Calculated properties

We ran optB86b-vdW on tetragonal SrMg2H6 [P4/mmm] (pressurized to 12 GPa) and found that its lowest optical phonon at the zone centre (negative if imaginary) is -273.0 cm⁻¹.
We ran HSE on RbScGeCl6 [P312] (-0.75% biaxial strain in the (10-10) plane) (remark: doubtful: two programs disagree under PBEsol) and found that its lattice constant c is 7.211 Å.
When monoclinic VMoSi4 [C2/m] (cell parameters taken from TaMoSi4) is calculated with GGA-PBEsol, the resistivity at 300 K is 21.1 μΩ cm.
When rhombohedral PdGeF6 [R-3m] is calculated with MS0 (remark: doubtful: it relaxed to a cell whose proportions differ from the given one's by over 8%), the hole mass (harmonic mean over directions) is 2.614 m_e.
We ran GGA-PBEsol on tetragonal ZrTiCo6Al4 [I4/mmm] and found that its energy of formation is -0.50 eV per atom.
We ran PET-OMat-S (machine-learned potential) on CrNi2PtN [P4/mmm] and found that its highest zone-centre vibration of the computed cell is 649.8 cm⁻¹.
We ran HSE on tetragonal Ba3PtO4 [I4/mmm] (remark: doubtful) and found that its mean electron mass is 0.73 electron masses.
We ran HSE06+BSE on trigonal CsPbTlCl6 [P312] (under biaxial strain of +2% in the (11-20) plane) and found that its binding energy of the lowest direct exciton is 1.442 eV.